{"formula": "V_O in a-InGaZnO₄", "case": "sample mean", "xc": "HSE06 (relaxed in HSE06) + transition-state theory with r²SCAN prefactors", "remark": "a learned potential made the glass; not checked against measurements", "log10 of the defect diffusion coefficient in cm²/s for charge state +2 at 100 °C": -19.9, "log10 of the defect diffusion coefficient in cm²/s for charge state +2 at 200 °C": -15.9, "log10 of the defect diffusion coefficient in cm²/s for charge state +2 at 300 °C": -13.4, "log10 of the defect diffusion coefficient in cm²/s for charge state +2 at 400 °C": -11.6}